Simulation summary

* Zr$_{2}$TiPdSi$_{4}$ (Pm), +1.5% [001] uniaxial strain: DFT (r2SCAN) a-axis lattice constant 5.283 angstrom, cell parameter along the b axis 3.711 angstrom, unit-cell edge length c 6.696 angstrom, crystal density 5.711 g/cm³, ⟨d$_{NN}$⟩ 2.567 angstrom, shortest Si–neighbor distance in the first coordination shell 2.491 angstrom
* DyFeAl (Amm2): DFT (PBE) a-axis lattice constant 8.701 angstrom, cell parameter along the b axis 5.394 angstrom, unit-cell edge length c 9.208 angstrom